Computed values

DFT (r2SCAN) gives a (100)-oriented surface of Bi2TiO5 (Pnma) (O termination above O and Bi, from the bulk band edges) an ionization potential (IP) of 6.20 eV.
DFT (r2SCAN) gives the (011) surface of Sn3GeO8 (Immm) (ending in 2 O over SnGe, from the bulk band edges) an ionization potential (IP) of 8.27 eV.
hybrid DFT (HSE06) gives a (11-20)-oriented surface of La3CuSiS7 (P63) (La termination above LaS, from the bulk band edges) an ionization potential (IP) of 4.55 eV.
hybrid DFT (HSE06) gives the (110) surface of KAu(SO4)2 (C2/c) (ending in K over 2 O, from the bulk band edges) an ionization potential (IP) of 7.30 eV.
DFT (r2SCAN) predicts that a (110)-oriented surface of Li2EuGeS4 (I-42m) (a half layer of Li termination above S, from the bulk band edges) has an ionization potential (IP) of 3.32 eV.
hybrid DFT (HSE06) gives a (10-10)-oriented surface of BaCaAs2 (P-6m2) (Ca termination above 2 As, from the bulk band edges) an ionization potential (IP) of 2.59 eV.
hybrid DFT (HSE06) predicts that a (110)-oriented surface of Ga2Ge2O7 (C2/m) (2 O termination above Ga, from the bulk band edges) has an ionization potential (IP) of 9.43 eV.
hybrid DFT (HSE06) gives a (011)-oriented surface of BaYCuTe3 (Cmcm) (Cu termination above Te, from the bulk band edges) an ionization potential (IP) of 5.34 eV.